DFT results

Within DFT-r2SCAN, a Zn atom (bonded to 5 O; to 4 O without the defect; 2.60 Å from the defect) at interstitial H (charge -1; as a hydroxyl; nearest metals Zn at 2.6 Å, Zn at 2.6 Å, In at 2.7 Å, Ga at 2.8 Å and Ga at 3.1 Å) in a-InGaZnO₄ at a low density of 4.75 g/cm³ (remark: such values missed their lab check; a learned potential made the glass; metals trap two of the electrons, and in HSE06 such forms are almost never as stable as charge +1) is found to have a nuclear quadrupole coupling constant C_Q of ⁶⁷Zn of 21.5 MHz and an asymmetry parameter of the nuclear quadrupole interaction of 0.05.
An F atom (bonded to Mg of the surface) of reacted CF2 (split into CO (with O from the slab, on Mg) and 2 × F (on Mg)) on bare MgO(100) (coverage 0.71 per nm²) was studied in PBEsol ΔSCF on r²SCAN+rVV10 geometries (remark: its lab check passed, but had no case like this; other products may be lower), where its binding energy Eb of the fluorine 1s level with respect to the vacuum level of the surface without adsorbates (calibrated to one measured line) equals 687.01 eV.
Within r²SCAN+rVV10, an Al atom (bonded to 2 C and Cl, and to O of the surface) of intact adsorbed AlMe2Cl on Si(100)-2×1 surface saturated with H–Si–Si–OH dimers, all oriented the same way within a row (coverage 0.85 per nm²) is found to have a d_min(Al–C) of 1.95 angstrom, a distance from Al to its farthest bonded C neighbor of 1.96 angstrom, a bond distance R(Al–Cl) of 2.20 angstrom, a distance from adsorbate Al to the bonded surface O atom of 1.91 angstrom and a height relative to the topmost heavy atom of the surface before adsorption of 1.5 angstrom.
C substituting for O in o-HfO₂ (space group Pca2₁) (charge +3, spin 1/2, on the O site with 4 Hf at a mean 2.18 Å, about C1 symmetry, nucleus: O with 1 C at 1.39 Å and 3 Hf at 2.15 to 2.44 Å, 1.39 Å from the atom with the most spin) was studied in PBEsol on HSE06 geometries (remark: the electron may be partly the host's own), where its ¹⁷O isotropic hyperfine coupling constant equals -4.04 MHz, its anisotropic ¹⁷O hyperfine coupling constant b (A∥ = a + 2b) equals -15.2 MHz, its e²qQ/h for ¹⁷O equals -6.20 MHz and its integrated spin magnetization in the atom's Voronoi volume equals 0.095 electrons.
the gas-phase dissociation HfH(NMe2)3 → HfH(NMe2)2 + NMe2 was studied in B2GP-PLYP-D3(BJ)//ωB97X-D3(BJ) (remark: not checked against measurements), where its bond dissociation energy D_0 equals 4.39 eV.
Within ωB97X-D3(BJ), the transition state of the gas-phase reaction Hf(CH3)2Cp2 + SiH3OH → Hf(OSiH3)(CH3)Cp2 + CH4 (singlet path; second reactant: a molecular model of a lone silanol, in its smallest model; surface modeled: silica) is found to have a distance between the Hf and C atoms of the bond being broken of 2.53 angstrom, a Mayer bond order of the breaking Hf–C bond of 0.70, a distance between the H and O atoms of the bond being broken of 1.07 angstrom, a Mayer bond order of the breaking H–O bond of 0.59, a distance between the Hf and O atoms of the bond being made of 2.31 angstrom and a Mayer bond order of the forming Hf-O bond of 0.37.
A C atom (bonded to 3 H and Al) of intact adsorbed AlMe2(OiPr) on uncovered (111) face of rhodium (coverage 1.01 per nm²) was studied in r²SCAN on r²SCAN+rVV10 geometries (remark: partly dissociated, with a bond stretched by over 18%; at best metastable, as a reacted form is lower), where its Bader charge on C in the ground state equals -0.70 e, its Bader charge on C in the core-hole state, including the charge of the hole equals -1.35 e and its increase in the adsorbate's Bader electron population with the core hole (an overestimate of the charge transfer) equals 0.49.
dissociation of adsorbed cyclo[C(CH₃)CH₂CH₂CH₂CH₂] into cyclo[C(CH₃)CH₂CH₂CH₂CH]* and H* on Ir(111) was studied in harmonic transition-state theory on optB88-vdW//rev-vdW-DF2 (remark: the same calculation in rev-vdW-DF2 missed its lab check on barriers), where its log10 of the forward rate constant in s⁻¹ at 200 °C equals 9.0, its log10 of the forward rate constant in s⁻¹ at 300 °C equals 9.7, its log10 of the forward rate constant in s⁻¹ at 400 °C equals 10.2 and its 300 °C reverse rate constant per site at unit coverages, log10(k/s⁻¹) equals 5.8.
Within scalar-relativistic r²SCAN, an isolated system of one neutral technetium atom and one neutral iodine atom (lowest electronic state found) is found to have an E(HOMO) at a distance of 0.8 Å of -4.29 eV, an E(HOMO) at a distance of 0.9 Å of -3.78 eV, an E(HOMO) at a distance of 1 Å of -4.31 eV, an E(HOMO) at a distance of 1.1 Å of -4.19 eV, an E(HOMO) at a distance of 1.2 Å of -4.72 eV and an E(HOMO) at a distance of 1.3 Å of -4.33 eV.
Within DD-RSH-CAM, Si substituting for N in Al₇ScN₈ (space group Cm) (an ordered alloy, on the 2a site with 4 Al neighbours at a mean 1.94 Å) (remark: this method missed its lab check on levels) is found to have an emission linewidth at 300 K for hole capture by the -1 charge state of 0.54 eV.
Within HSE06 (partly with r²SCAN force constants) + T-matrix and Boltzmann transport, In substituting for Zn in wurtzite ZnO (space group P6₃mc) (charge +1, no free-carrier scattering, 1e20 defects/cm³, averaged over directions) (remark: the same calculation in r2SCAN missed its lab check on dopants that give free carriers; the defect's scattering is probably a little low) is found to have a κ_lat at 300 K with boundary scattering (L = 20 nm) of 9.81 W/(m·K), a κ_lat at 300 K with boundary scattering (L = 100 nm) of 18.5 W/(m·K) and a κ_lat at 300 K with boundary scattering (L = 1000 nm) of 30.1 W/(m·K).
Within LAK on r²SCAN geometries, a Ga atom (neighbours O at 1.87, 1.94, 1.94, 1.97, 2.14 and 2.32 Å; nearest metal Ga at 2.90 Å; 4.03 Å from the defect) at interstitial H (charge 0; as a hydroxyl; nearest metals Ga at 2.1 Å, Ga at 2.4 Å, Zn at 2.4 Å, Ga at 2.6 Å and Ga at 3.3 Å) in amorphous phase of In-Ga-Zn-O with 1:4:1 cation stoichiometry (remark: not checked against measurements; a learned potential made the glass; it may ionize in a larger cell; the isotropic part lacks core polarization; this form is never the stable one in HSE06) is found to have an A_iso(⁶⁹Ga) of 65.9 MHz, a principal ⁶⁹Ga hyperfine coupling constant of smallest magnitude of 64.2 MHz, an intermediate-magnitude ⁶⁹Ga A-tensor principal component of 64.5 MHz and a ⁶⁹Ga hyperfine tensor eigenvalue of greatest magnitude of 69.1 MHz.